Calculated properties

With ωB97M-V//ωB97X-D3(BJ), we obtain for the bimolecular gas-phase abstraction step CF3 + SiCl(CH3)3 → CHF3 + SiCl(CH2)(CH3)2 an enthalpy of reaction at 298 K of -18.8 kJ mol⁻¹, a reaction Gibbs free energy (T = 100 °C, p = 1 bar) of -23.5 kJ mol⁻¹, a reaction Gibbs free energy (T = 200 °C, p = 1 bar) of -24.6 kJ mol⁻¹, a reaction Gibbs free energy (T = 300 °C, p = 1 bar) of -25.7 kJ mol⁻¹ and a reaction Gibbs free energy (T = 400 °C, p = 1 bar) of -26.8 kJ mol⁻¹.
With CCSD(T)//ωB97X-D3(BJ), we obtain for the reaction of MoCl3I with HI to form MoCl2I2 and HCl in the gas phase (remark: the same calculation in ωB97M-V missed its lab check on transition metals' reaction enthalpies) an enthalpy of reaction at 298 K of -15.7 kJ mol⁻¹.
Calculations on the gas-phase oxidative addition RhCp(CO) + GeH4 → RhH(GeH3)Cp(CO) with PBE0-D3(BJ)//ωB97X-D3(BJ) (remark: the same calculation in ωB97M-V missed its lab check on transition metals' reaction enthalpies) yield an enthalpy of reaction at 298 K of -209.9 kJ mol⁻¹.
With PBE0-D3(BJ)//ωB97X-D3(BJ), we obtain for the gas-phase protolysis NbH3Cp2 + CH3OH → NbH2(CH3O)Cp2 + H2 (remark: the same calculation in ωB97M-V missed its lab check on transition metals' reaction enthalpies) an enthalpy of reaction at 298 K of 4.1 kJ mol⁻¹.
With PW6B95-D3(BJ)//ωB97X-D3(BJ), we obtain for the reaction of Pt(CH3)I(CO)2 with HI to form PtI2(CO)2 and CH4 in the gas phase (remark: the same calculation in ωB97M-V missed its lab check on transition metals' reaction enthalpies) an enthalpy of reaction at 298 K of -128.9 kJ mol⁻¹.
Calculations on the gas-phase protonolysis of the Rh–Cp bond in CpRh(CO)2 by CH3SH, giving Rh(CH3S)(CO)2 + CpH with PW6B95-D3(BJ)//ωB97X-D3(BJ) (remark: the same calculation in ωB97M-V missed its lab check on transition metals' reaction enthalpies) yield an enthalpy of reaction at 298 K of 102.5 kJ mol⁻¹.
With PBE0-D3(BJ)//ωB97X-D3(BJ), we obtain for the oxidative addition step Rh(acac)(CO) (g) + HF (g) → RhH(acac)F(CO) (g) (acac: acetylacetonate) (remark: the same calculation in ωB97M-V missed its lab check on transition metals' reaction enthalpies; a species has a lower, rearranged form) an enthalpy of reaction at 298 K of -43.6 kJ mol⁻¹.
Calculations on the gas-phase abstraction Si(CH3)3(N(CH3)2) + F → Si(CH3)3(N(CH2)(CH3)) + HF with PBE0-D3(BJ)//ωB97X-D3(BJ) yield an enthalpy of reaction at 298 K of -184.3 kJ mol⁻¹.
With PW6B95-D3(BJ)//ωB97X-D3(BJ), we obtain for the gas-phase ligand-exchange reaction SiF4 + SiCl(CH3)3 → SiClF3 + SiF(CH3)3 (remark: not checked against measurements) an enthalpy of reaction at 298 K of 14.7 kJ mol⁻¹.
Calculations on the gas-phase reaction Mo(MeCp)(CO)(NO) + Si(NH2)(OSiH3)3 → MoH(NHSi(OSiH3)3)(MeCp)(CO)(NO) (second reactant: a molecular model of an amino group on oxide; surface modeled: silicon oxynitride) with ωB97M-V//ωB97X-D3(BJ) (remark: not checked against measurements; the path may end in a higher isomer of the product) yield an enthalpy of reaction at 298 K of -92.9 kJ mol⁻¹, a reaction Gibbs free energy (T = 100 °C, p = 1 bar) of -8.9 kJ mol⁻¹, a reaction Gibbs free energy (T = 200 °C, p = 1 bar) of 14.2 kJ mol⁻¹, a reaction Gibbs free energy (T = 300 °C, p = 1 bar) of 37.1 kJ mol⁻¹ and a reaction Gibbs free energy (T = 400 °C, p = 1 bar) of 60.0 kJ mol⁻¹.
Calculations on the gas-phase oxidative addition Ru(cymene) + HF → RuH(cymene)F (cymene: p-cymene) with ωB97M-V//ωB97X-D3(BJ) (ωB97X-V for some structures) (remark: this method missed its lab check on transition metals' reaction enthalpies) yield an enthalpy of reaction at 298 K of -171.4 kJ mol⁻¹, a reaction Gibbs free energy (T = 100 °C, p = 1 bar) of -112.2 kJ mol⁻¹, a reaction Gibbs free energy (T = 200 °C, p = 1 bar) of -95.8 kJ mol⁻¹, a reaction Gibbs free energy (T = 300 °C, p = 1 bar) of -79.4 kJ mol⁻¹ and a reaction Gibbs free energy (T = 400 °C, p = 1 bar) of -63.0 kJ mol⁻¹.
With ωB97M-V//ωB97X-D3(BJ), we obtain for the gas-phase ligand-exchange reaction GeH4 + SiCl4 → GeH3Cl + SiHCl3 (remark: not checked against measurements) an enthalpy of reaction at 298 K of 22.6 kJ mol⁻¹, a reaction Gibbs free energy (T = 100 °C, p = 1 bar) of 11.6 kJ mol⁻¹, a reaction Gibbs free energy (T = 200 °C, p = 1 bar) of 8.6 kJ mol⁻¹, a reaction Gibbs free energy (T = 300 °C, p = 1 bar) of 5.7 kJ mol⁻¹ and a reaction Gibbs free energy (T = 400 °C, p = 1 bar) of 2.8 kJ mol⁻¹.
Calculations on the gas-phase protolysis Co(acac)2 + H2O2 → Co(acac)(OOH) + Hacac (Hacac: acetylacetone (enol), acac: acetylacetonate) with r2SCAN-D4//ωB97X-D3(BJ) (remark: the same calculation in ωB97M-V missed its lab check on transition metals' reaction enthalpies) yield an enthalpy of reaction at 298 K of 87.7 kJ mol⁻¹.
With ωB97M-V//ωB97X-D3(BJ), we obtain for the gas-phase ligand exchange Nb(N(CH3)2)5 + Si2H6 → NbH(N(CH3)2)4 + CH3N(CH3)SiH2SiH3 (remark: not checked against measurements) an enthalpy of reaction at 298 K of 17.5 kJ mol⁻¹, a reaction Gibbs free energy (T = 100 °C, p = 1 bar) of -4.0 kJ mol⁻¹, a reaction Gibbs free energy (T = 200 °C, p = 1 bar) of -8.4 kJ mol⁻¹, a reaction Gibbs free energy (T = 300 °C, p = 1 bar) of -12.4 kJ mol⁻¹ and a reaction Gibbs free energy (T = 400 °C, p = 1 bar) of -16.2 kJ mol⁻¹.